O dangling bond (backed by two Al) near the interface of amorphous Al₂O₃ on monolayer MoS₂, 1.7 Å into the amorphous Al2O3 from interface 1, total charge 0, reaction: O-H + H′2 → O-H′ + HH′ by r2SCAN+rVV10 (remark: one path at one site in one model; an end point may not be fully relaxed; more than one step, with one saddle converged; not checked against measurements) => energy at the top of the reaction barrier, taking the isolated uncharged passivated site plus H₂ in vacuum as zero 1.14 eV